Calculated properties

[r2SCAN] NbRuZn (space group P63/mmc): resistivity times mean free path, ρλ (along c) = 6.067 10⁻¹⁶ Ω m²